crystal & space group & case & functional & remark & result \\
\hline
BaAlSnH & P3m1 & cell parameters taken from SrAlSnH & r²SCAN+D3(BJ) & - & theoretical smallest direct gap 1.515 eV \\
CuAlHf2O6 & R3 & at 8 GPa & HSE06 & - & theoretical smallest direct gap 3.641 eV \\
lithium oxide & Fm-3m & -1% uniaxial strain parallel to [001] & r2SCAN & - & theoretical smallest direct gap 6.390 eV \\
ordered AgCl0.75Br0.25 & I-42m & +1.5% uniaxial strain parallel to [001] & HISS & - & theoretical smallest direct gap 3.224 eV \\
SiSe2 & I-42d & - & HSE03 & - & theoretical smallest direct gap 3.309 eV \\
ZnCdSn3O8 & Cm & +0.5% uniaxial strain parallel to [010] & PBEsol & - & theoretical smallest direct gap 1.225 eV \\
ordered AlOI0.75Br0.25 & Cm & - & LDA & - & theoretical smallest direct gap 1.679 eV \\
SbI3Br2Cl6 & P-1 & at 1.5 GPa & DD-RSH-CAM & - & theoretical smallest direct gap 2.697 eV \\
strontium zirconate & Imma & - & GLLB-SC & - & theoretical smallest direct gap 6.805 eV \\
Bi2TlO4F & C2/m & - & HSE06 & - & theoretical smallest direct gap 2.715 eV \\
ordered In0.5Ga0.5S0.5Se0.5 & R3m & biaxially strained by -1% in the (0001) plane & HSEsol & - & theoretical smallest direct gap 1.606 eV \\
KAlSbH & R3m & - & r²SCAN+D3(BJ) & - & theoretical smallest direct gap 2.408 eV \\
ScAl2N3 & I-4m2 & - & GAM & - & theoretical smallest direct gap 2.603 eV \\
Sr2SbSnAs & P21/m & - & evGW@r²SCAN & - & theoretical smallest direct gap 1.389 eV \\
RbAlC2O6 & R-3 & - & DD-r²SCANH & - & theoretical smallest direct gap 9.805 eV \\
Pb3Ge2Se2Te3 & R3m & - & DD-r²SCANH & - & theoretical smallest direct gap 1.094 eV \\
Tl4AgBr3I2 & C2/m & - & HSE06 & - & theoretical smallest direct gap 3.093 eV \\
SnZrCl6 & R-3 & - & HSE06 & - & theoretical smallest direct gap 3.285 eV \\
B3N2P & I-4m2 & -0.75% biaxial strain in the (110) plane & HSE06 & - & theoretical smallest direct gap 2.623 eV \\
Ba2AlNbO6 & Fm-3m & - & HSE06 & - & theoretical smallest direct gap 4.620 eV \\
RaSrSTe & R3m & +1% uniaxial strain parallel to [0001] & r2SCAN & - & theoretical smallest direct gap 2.521 eV \\
ordered In0.2Al0.8P0.2As0.8 & R3m & -0.75% uniaxial strain parallel to [0001] & PBEsol & - & theoretical smallest direct gap 1.089 eV \\
ordered In0.5GaAl0.5O3 & R-3 & at 10 GPa & HSEsol & - & theoretical smallest direct gap 4.848 eV \\
ZnSiAsSb & Cc & - & HSEsol+SOC & - & theoretical smallest direct gap 1.351 eV \\
Cs2HgPo2 & C2/m & +1% uniaxial strain parallel to [001] & B1WC & - & theoretical smallest direct gap 1.932 eV \\
Hg3SSeTe & Cm & - & HISS+SOC & doubtful: the gap is so narrow that the bands may be crossed or inverted & theoretical smallest direct gap 0.095 eV \\
ScTlSnBr6 & P312 & -1.5% uniaxial strain parallel to [1-100] & HSE06 & - & theoretical smallest direct gap 3.640 eV \\
Tl3VO4 & Imm2 & -0.75% uniaxial strain along [100] & LDA & - & theoretical smallest direct gap 2.511 eV \\
tribarium silicate & I4/mcm & - & HSE06 & - & theoretical smallest direct gap 5.039 eV \\
orthorhombic silicon disulfide & Ibam & -2.25% uniaxial strain parallel to [010] & r²SCAN+D4 & - & theoretical smallest direct gap 3.473 eV \\
BSi2As & I-42d & biaxially strained by +1.5% in the (001) plane & B3PW91 & - & theoretical smallest direct gap 1.085 eV; energy relative to the unstrained cell 5.116 meV/atom; mean in-plane stress, positive in tension 3.380 GPa \\
GaAl2P3 & P3m1 & -2.4% uniaxial strain along [0001], other dimensions held & TASK & - & theoretical smallest direct gap 2.988 eV \\